Stillinger-Weber (force field) gives Cd5HgS6 in Cm, #8 a cell volume per atom of 24.9 Å3/atom. DFT-PBEsol predicts that Zr3Ga2 in P4/mbm, #127 (-1.5% biaxial strain parallel to (001)) has a strain perpendicular to the (001) plane of 1.540 %. PBE+SOC gives MgS in Fm-3m (on the lattice of MgSe) a Hill shear modulus of 29.07 GPa, a Young's modulus (Voigt–Reuss–Hill average) of 68.90 GPa, an elastic stiffness coefficient c11 of 56.16 GPa, an elastic stiffness coefficient c12 of 26.67 GPa and an elastic stiffness coefficient c44 of 45.66 GPa. DFT-PBE gives Ge3Si3N8 in Imm2, #44 (under uniaxial strain of +0.75% in the [100] direction) an electron band mass of 0.38 m_e.